First-principles data

Calculations on Cr3CuN in Pm-3m, #221 with PET-OMat-S (machine-learned potential) yield a Voigt–Reuss–Hill shear modulus of 88.80 GPa, a polycrystalline Young's modulus (Hill) of 230.9 GPa, a highest Γ-point phonon frequency of the simulation cell of 712.4 cm^-1, a polycrystalline Poisson's ratio ν (Hill average) of 0.300, a vL (polycrystal) of 6.586 km/s and a shear sound speed (polycrystalline) of 3.520 km/s.
With LAK, we obtain for Ta3Al5 in Pmmm, #47 (under biaxial strain of +1% in the (001) plane) a DOS within ~0.2 eV of EF of 0.449 states/eV per atom.
With DFT-r2SCAN, we obtain for Al2Si2O7 in Fd-3m (at 6 GPa) a conduction-band effective mass of 0.39 mₑ.
With DFT-PBEsol, we obtain for CrZn2Te3 in Imm2, #44 (6 GPa) a DOS within ~0.2 eV of EF of 0.350 states/eV per atom, a spin polarisation near the Fermi level of 100 % and a maximum spin magnetic moment on a single atom of 4.067 μB.